Simulation summary

Calculations on Pm-3m LaMg(100) on I4/mmm SrGa4(112) with r2SCAN+rVV10 yield a W_sep of 1.75 J m-2, a shortest nearest-neighbor distance across the interface of 2.98 angstrom and a contact potential difference (CPD) of -1.28 eV.